| Compound | Space group | System | Theory | DD-RSH-CAM depth of the anion-vacancy donor level below the CBM [eV] | DD-RSH-CAM energy separation between the deepest defect level and the nearer of the VBM and CBM [eV] |
|---|---|---|---|---|---|
| Y2O2Se | P-3m1 | missing oxygen atom | the study of a defect in DD-RSH-CAM (on r²SCAN's structures) | 1.44 | 1.56 |